DFT results

With DFT-PBE, we obtain for InAlN2 (P3m1) an energy of formation of -0.50 eV per atom.

Calculations on Cd2ZnN2 (I4/mmm) with TPSS yield a calculated band gap of 0.00 eV.